At the HSE06 level, Sn on Si's site next to Zn on Si's site in diamond cubic Si [Fd-3m] (charge -1, spin 1/2, about C3v symmetry, nucleus: Si with 4 Si at 2.35 to 2.36 Å, 3.91 Å from the atom with the most spin, mean of 3 alike) (remark: the isotropic part lacks core polarization) shows a ²⁹Si isotropic hyperfine coupling constant of -15.4 MHz and an axial component b of the ²⁹Si hyperfine tensor (A∥ = a + 2b) of -3.72 MHz.